First-principles data

compound, space group, case, functional, work function [eV]
RhSb (001) surface, Pnma, 12.6 Å film, vdW-DF3-opt1, 4.75
iron monostannide, -, "(10-11)-oriented slab, about 8 Å thick, with Ge for the outermost Sn", DFT-PBEsol, 4.73